DFT results

With HSE06 + SOC, we obtain for p-type conduction in orthorhombic tungsten trioxide [Pbcm] an absolute Seebeck coefficient S(T = 900 K) at doping level N = 1e+18 cm⁻³ of 794 μV/K, an absolute Seebeck coefficient S(T = 900 K) at doping level N = 1e+19 cm⁻³ of 595 μV/K, an absolute Seebeck coefficient S(T = 900 K) at doping level N = 1e+20 cm⁻³ of 398 μV/K and an absolute Seebeck coefficient S(T = 900 K) at doping level N = 1e+21 cm⁻³ of 208 μV/K.
With r2SCAN meta-GGA, we obtain for monoclinic Ca₅B₃O₉F [Cm] a static dielectric constant ε_0 of 10.4.